Crystal & Symmetry & Functional & Remark & ΔE_f [eV atom⁻¹] \\
\hline
orthorhombic AuAlOSe & Pmm2 & MACE-MPA-0 (machine-learned potential) & doubtful: it includes the strain energy of another functional's geometry & -0.9 \\